DFT results

At the PET-OMat-S (machine-learned potential) level, Ta3Nb2C5 [Immm] (remark: without LO-TO splitting) shows a top optical phonon of 610 cm⁻¹.

According to PET-OMat-S (machine-learned potential), AlGa2N4Y [C2/m] (remark: without LO-TO splitting) has a top optical phonon of 661 cm⁻¹.

At the HISS level, GaTi5 [Cmmm] (remark: without LO-TO splitting) shows a top optical phonon of 284 cm⁻¹.

According to PET-OMat-S (machine-learned potential), HgPbSSe [P3m1] (remark: without LO-TO splitting) has a top optical phonon of 170 cm⁻¹.

According to SevenNet-l3i5 (machine-learned potential), Al2GaN4Y [Cmmm] (remark: without LO-TO splitting) has a top optical phonon of 770 cm⁻¹.

According to GGA-PBEsol, ordered Hf0.2Zr0.8N [I4/mmm] (remark: without LO-TO splitting) has a top optical phonon of 525 cm⁻¹.

According to SevenNet-0 (machine-learned potential), Hf5C4Se [R-3m] (remark: without LO-TO splitting) has a top optical phonon of 631 cm⁻¹.

At the GGA-PBEsol level, Ca2LaPdPt2Sn3 [Amm2] (remark: without LO-TO splitting) shows a top optical phonon of 200 cm⁻¹.

At the SevenNet-0 (machine-learned potential) level, BaAg2IrF8 [P2/m] (remark: without LO-TO splitting) shows a top optical phonon of 528 cm⁻¹.

At the rVV10 level, ordered Ga0.875Al0.125Se [P3m1] (remark: without LO-TO splitting) shows a top optical phonon of 391 cm⁻¹.

According to PET-OMat-S+D3(BJ) (machine-learned potential), C7H6N4S [P-1] (under an applied pressure of 0.5 GPa) (remark: without LO-TO splitting) has a top optical phonon of 3081 cm⁻¹.

According to PET-MAD-S 1.6 (machine-learned potential), Mo3Ta4 [I4/mmm] (remark: without LO-TO splitting) has a top optical phonon of 228 cm⁻¹.

At the rVV10 level, Cl10Ge4H6Sn4 [P-1] (remark: without LO-TO splitting) shows a top optical phonon of 1886 cm⁻¹.

At the MACE-MPA-0 (machine-learned potential) level, LiHfIrGe [F-43m] (remark: without LO-TO splitting) shows a top optical phonon of 415 cm⁻¹.

At the MACE-MPA-0 (machine-learned potential) level, MgScZr [I4mm] (remark: without LO-TO splitting) shows a top optical phonon of 216 cm⁻¹.

At the MACE-MPA-0 (machine-learned potential) level, CaHHgP [P6_3mc] (remark: without LO-TO splitting) shows a top optical phonon of 1404 cm⁻¹.